{"compound": "orthorhombic Au₅Cu", "space_group": "Cmmm, orthorhombic", "method": "PET-OMat-S (machine-learned potential)", "E_form [eV/atom]": -0.02}
{"compound": "monoclinic BaSrCrO₄", "space_group": "P2₁/m, monoclinic", "method": "r²SCAN", "E_form [eV/atom]": -2.75}
{"compound": "rhombohedral Sc₄In₄Te₇Se", "space_group": "R3m, rhombohedral", "method": "r²SCAN", "E_form [eV/atom]": -1.03}
{"compound": "monoclinic Mo₄Se₅Te₃", "space_group": "Cm, monoclinic", "method": "mBEEF", "remark": "doubtful: it includes the strain energy of another functional's geometry", "E_form [eV/atom]": -0.46}
{"compound": "tetragonal ScRhCoSi₂", "space_group": "I-4m2, tetragonal", "method": "optPBE-vdW", "remark": "doubtful: it includes the strain energy of another functional's geometry", "E_form [eV/atom]": -0.82}
{"compound": "monoclinic HfSn₃S₄Se₄", "space_group": "Cm, monoclinic", "method": "rVV10", "E_form [eV/atom]": -0.63}
{"compound": "triclinic Co₄Pt₆Ni₂Cu₃Au", "space_group": "P1, triclinic", "method": "GGA-PBEsol", "E_form [eV/atom]": -0.03}
{"compound": "TaNiAl6", "space_group": "C2", "method": "TM", "remark": "doubtful: it includes the strain energy of another functional's geometry", "E_form [eV/atom]": -0.24}
{"compound": "orthorhombic TiRh₂", "space_group": "Pnma, orthorhombic", "method": "PET-MAD-S 1.6 (machine-learned potential)", "E_form [eV/atom]": -0.79}
{"compound": "Ce4S5O3", "space_group": "P-43m", "method": "GGA-PBEsol", "E_form [eV/atom]": -2.08}
{"compound": "ScMnSi", "space_group": "P4/nmm", "method": "GGA-PBEsol", "E_form [eV/atom]": -0.66}
{"compound": "monoclinic Cs₄NiO₄", "space_group": "C2/m, monoclinic", "method": "HSE", "E_form [eV/atom]": -1.00}
{"compound": "Y4SnSiS2", "space_group": "I-4m2", "method": "vdW-DF", "E_form [eV/atom]": -1.49}
{"compound": "tetragonal YSc₄N₅", "space_group": "I4/m, tetragonal", "method": "PET-MAD-S 1.6+D3(BJ) (machine-learned potential)", "E_form [eV/atom]": -2.22}
{"compound": "orthorhombic Ta₆NbWC₄N₄", "space_group": "Fmm2, orthorhombic", "method": "GGA-PBEsol", "E_form [eV/atom]": -0.78}
{"compound": "orthorhombic BaPb₄S₅", "space_group": "Immm, orthorhombic", "method": "GGA-PBEsol", "E_form [eV/atom]": -0.87}